Calculated properties

Task: estimate the DFT-PBEsol result for the (11-20) surface of W2CO (space group P3m1) (8.8 Å film).
Answer: density of states within about 0.2 eV of the Fermi energy 0.348 states/eV per atom